ScMnNS (P4/mmm); hybrid DFT (HSE06); theoretical VBM–CBM gap: 0.00 eV
L12 AgCu3 (Pm-3m); DFT (PBEsol); lowest ω_opt(Γ) (< 0 if imaginary): 132.1 cm^-1
pseudobrookite Sc2TiO5, +2.4% equibiaxial strain in (001); DFT (PBEsol); strain energy per atom: 14.38 meV atom⁻¹; mean in-plane stress (negative in compression): 7.736 GPa
CH4N2Se (Pmc21); GW (G0W0@HSE06); theoretical smallest direct gap: 5.701 eV
Sc4SiGeTe2 (P2/m); HSEsol; theoretical VBM–CBM gap: 0.00 eV
octafluoronaphthalene (C10F8), ε = +2.4% along [010], all other strain components zero; rVV10; strain energy per atom: 0.360 meV atom⁻¹; uniaxial stress (tension positive): 0.430 GPa
PtSn4-type IrSn4, -3.6% equibiaxial strain in (010); TM (remark: doubtful); DOS within ~0.2 eV of EF: 0.280 states/eV per atom
BeCo2Si (P4/mmm); DFT (r2SCAN); lowest ω_opt(Γ) (< 0 if imaginary): 205.2 cm^-1